At the r2SCAN level, β-phase Ga<sub>2</sub>O<sub>3</sub> (C2/m) at a doping level of 3.2×10²¹ cm⁻³ (V substituting for 8.33% of the Ga atoms) (neutral impurity under periodic boundary conditions, site surrounded by 6 O, cell held at the undoped r2SCAN lattice, without spin-orbit coupling) (remark: not checked against measurements) shows a share of the conduction band edge on V of 3.1 % and a spin splitting of the conduction band edge (minority minus majority) of 0.030 eV.